{"formula": "clean TiN(100) surface", "case": "reaction PhNMe2 → C8H10N* + H* (by C-H scission, on the surface's metal atoms; PhNMe2 = N,N-dimethylaniline), 1.16 nm² supercell", "xc": "RPBE//r2SCAN+rVV10", "remark": "r2SCAN+rVV10 missed its lab check on barriers", "activation barrier (from the adsorbed state) [eV]": 1.61, "transition-state energy (relative to the separated reactants) [eV]": 2.19}
{"formula": "an isolated pair of neutral Sc and Ta atoms", "case": "lowest electronic state found", "xc": "scalar-relativistic r2SCAN", "energy of the next electron configuration found above the lowest (0.8 Å apart) [eV]": 0.38, "energy of the next electron configuration found above the lowest (0.9 Å apart) [eV]": 0.73, "energy of the next electron configuration found above the lowest (1.1 Å apart) [eV]": 0.42, "energy of the next electron configuration found above the lowest (1.3 Å apart) [eV]": 0.39, "energy of the next electron configuration found above the lowest (1.4 Å apart) [eV]": 0.54, "energy of the next electron configuration found above the lowest (1.5 Å apart) [eV]": 0.52}
{"formula": "PdAl2", "sg": "Fm-3m", "xc": "r2SCAN + SOC", "remark": "not checked against measurements", "electron-phonon coupling constant λ": 0.416, "transport electron-phonon coupling constant λ_tr": 0.415, "logarithmic average phonon energy ω_log [meV]": 17.9}
{"formula": "hydroxylated MgO(111), with 13.1 bridging OH per nm²", "case": "band of the Hf-O stretch of O bonded to Hf and three Mg (mixed with the skeletal bend at Mg bonded to six O; bend of OH bonded to three Mg; one mode per cell) at the reacting site after the step O-H* + HfCl4 → O-HfCl3* + HCl, cell area 0.9 nm²", "xc": "r2SCAN+rVV10", "remark": "not checked against measurements; the product may have lower forms", "infrared intensity (per cell, field normal to the surface) [km/mol]": 42}